DFT (PBEsol) run on Mg6CdZnO8 (P4/mmm) finished: mean electron mass = 0.27 m_e
DFT (PBEsol) run on H2HgSnO4 (Pmc21), -1% biaxial strain in the (001) plane finished: energy relative to the unstrained cell = 1.383 meV/atom, mean in-plane stress, positive in tension = -1.745 GPa
MACE-MPA-0+D3(BJ) (machine-learned potential) run on CdZn3Te4 (P-43m) finished: volume = 30 Å³/atom
DFT (PBEsol) run on Ag2CuSn (Pmn21), at a pressure of 5 GPa finished: lattice constant a = 4.561 Å, lattice constant b = 4.920 Å, lattice constant c = 5.740 Å, density = 10.26 g/cm³, mean distance to the nearest neighbour = 2.775 Å, shortest distance from Sn to its first shell of neighbours = 2.772 Å
DFT (r2SCAN) run on MnFe3N (P4/mmm) finished: density of states within about 0.2 eV of the Fermi level = 0.715 states/eV per atom, spin polarisation near the Fermi level = -58.86 %, largest spin moment on one atom = 3.011 μB
SevenNet-0 (machine-learned potential) run on LaAl3C3 (P63/mmc), -1.2% (0001) biaxial strain finished: volume = 13 Å³/atom
SCAN run on TiNbMo2 (Imm2), -1.6% [100] uniaxial strain finished: density of states within about 0.2 eV of the Fermi level = 0.798 states/eV per atom, mean Fermi velocity = 4.477 10⁵ m/s
DFT (PBEsol) run on SrCaFe2O6 (P4/mmm) (remark: doubtful) finished: density of states within about 0.2 eV of the Fermi level = 0.216 states/eV per atom, spin polarisation near the Fermi level = -30.12 %